Compound  Symmetry  Case  Functional  Result
HfZrTi2O8  #8  -0.8% biaxial strain in the (001) plane  SevenNet-l3i5 (machine-learned potential)  volume 13 Å³ per atom
Ta4Os2NiPdSn4  I-4  -  GGA-PBEsol  hole mass (harmonic mean over directions) 0.443 m_e; shear modulus (Hill average) 75.21 GPa; Young's modulus (Hill average) 197.7 GPa; elastic constant C11 270.0 GPa; elastic constant C12 130.4 GPa
IrNi7  #225  +3% uniaxial strain along [001], other dimensions held  GGA-PBEsol  theoretical band gap 0.0 eV
Sc2Au2Cd3  R-3m  -3.6% biaxial strain in the (0001) plane  GGA-PBEsol  volume 19 Å³ per atom